DFT results

crystal	space group	functional	remark	highest zone-center phonon frequency [cm⁻¹]
hexagonal Zn5Sr	P6/mmm	DFT (PBEsol)	without LO-TO splitting	219
hexagonal ordered Nb2In0.5Ga0.5C	P-6m2	DFT (PBEsol)	without LO-TO splitting	652